Computed values

At the PBEsol level, Ga impurity at the Σ7 (21-30)[0001] symmetric tilt grain boundary in hexagonal close-packed Ru (Γ = 1/0.61 atoms/nm²) (remark: the same calculation in r2SCAN missed its lab check) shows a segregation energy at the preferred site with respect to the substitutional position in bulk Ru (negative = exothermic) of -0.96 eV.